| crystal | system | theory | remark | result |
|---|---|---|---|---|
| an isolated pair of neutral Te and Pb atoms | lowest electronic state found, head-on collision, by centre-of-mass energy | scalar-relativistic ωB97M-V | not checked against measurements; lacks spin-orbit coupling, which matters here | distance of closest approach (at 1 eV) 2.040 Å; distance of closest approach (at 3 eV) 1.967 Å; distance of closest approach (at 10 eV) 1.807 Å; distance of closest approach (at 30 eV) 1.585 Å; distance of closest approach (at 100 eV) 1.302 Å |
| an isolated pair of neutral Na and Ru atoms | lowest electronic state found, head-on collision, by centre-of-mass energy | scalar-relativistic MP2 | not checked against measurements | distance of closest approach (at 1 eV) 1.954 Å; distance of closest approach (at 3 eV) 1.770 Å; distance of closest approach (at 10 eV) 1.484 Å; distance of closest approach (at 30 eV) 1.230 Å; distance of closest approach (at 100 eV) 0.955 Å; distance of closest approach (at 300 eV) 0.708 Å |
| an isolated pair of neutral Zn and Nb atoms | lowest electronic state found, head-on collision, by centre-of-mass energy | scalar-relativistic r²SCAN | not checked against measurements | distance of closest approach (at 1000 eV) 0.608 Å; distance of closest approach (at 3000 eV) 0.4299 Å |
| an isolated pair of neutral Ni and Ag atoms | lowest electronic state found, head-on collision, by centre-of-mass energy | scalar-relativistic ωB97M-V | not checked against measurements | distance of closest approach (at 1 eV) 1.868 Å; distance of closest approach (at 3 eV) 1.758 Å; distance of closest approach (at 10 eV) 1.561 Å; distance of closest approach (at 30 eV) 1.336 Å; distance of closest approach (at 100 eV) 1.070 Å; distance of closest approach (at 300 eV) 0.831 Å |